DFT results

| formula | case | theory | remark | core-level Sb 3d binding-energy shift (relative to Sb on Si's site at charge +1) [eV] | initial-state part of the Sb 3d shift (relative to Sb on Si's site at charge +1) [eV] | final-state (screening) part of the Sb 3d shift (relative to Sb on Si's site at charge +1) [eV] |
|---|---|---|---|---|---|---|
| silicon-I | substitutional Sb impurity neighboring a substitutional N impurity, charge 0, atom: Sb with 3 Si at 2.54 to 2.55 Å and 1 N at 3.06 Å, part of the defect | r2SCAN ΔSCF | such values missed their lab check, which had only other elements; one k-point can split like atoms by about 0.3 eV | -1.20 | -1.18 | -0.02 |